First-principles data

crystal  symmetry  system  method  remark  surface energy per unit area [J/m2]
As2 Co1 Rh1 Sr1  I-4m2, no. 119  (100) facet, thickness t = 3.9 Å  HSE12  doubtful: it includes the strain energy of another functional's geometry  0.62
Cd2 Hg2 Mg1 S5  I-4m2, no. 119  (100) facet, thickness t = 6.2 Å  HSE06  -  0.39
Ni2 Ti1  P63/mmc, no. 194  (10-10) facet, thickness t = 12.2 Å  PBEsol  -  2.43
Pd1 Pt1 Sc2  Fm-3m, no. 225  (110) facet, thickness t = 6.9 Å  MS-PBEl  doubtful: it includes the strain energy of another functional's geometry  1.29
Ni4 Sc3 Y1  R-3m, no. 166  (10-10) facet, thickness t = 5.1 Å  HSE06  doubtful: it includes the strain energy of another functional's geometry  1.41
In1 Mg2 Y3  P4/mmm, no. 123  (110) facet, thickness t = 10.6 Å  r²SCAN+D3(BJ)-ATM  -  1.17
potassium nitrite  P21/c, no. 14  (010) facet, thickness t = 9.5 Å  HSE06  -  0.20
Fe3 Ni3 Pt1  I4mm, no. 107  (100) facet, thickness t = 6.4 Å  PET-OMat-S (machine-learned potential)  doubtful: the cell's symmetry or starting geometry may have kept it from a lower structure  2.26